r2SCAN+rVV10 predicts that monoclinic Nb2 O5 (C2/m, #12) (+0.8% uniaxial strain along [100]) (remark: doubtful: it relaxed to a cell whose proportions differ from the given one's by over 8%) has an E_strain of 0.147 meV/atom and a uniaxial stress σ (positive in tension) of 0.359 GPa.

MACE-MPA-0 (machine-learned potential) predicts that wurtzite CdSe (P63mc) (-2.25% uniaxial strain along [11-20]) has an E_strain of 1.779 meV/atom and a uniaxial stress σ (positive in tension) of -0.840 GPa.

MEAM (force field) gives tetragonal Al1 N1 (P42/mnm, #136) (-3% uniaxial strain along [110]) (remark: doubtful: it relaxed to a cell whose proportions differ from the given one's by over 8%) an E_strain of 5.082 meV/atom and a uniaxial stress σ (positive in tension) of -4.938 GPa.

r2SCAN+SOC predicts that trigonal As1 Ga1 In5 P5 (P3m1, #156) (+1% biaxial strain in the (11-20) plane) has an E_strain of 2.136 meV/atom and a mean in-plane stress (negative in compression) of 1.350 GPa.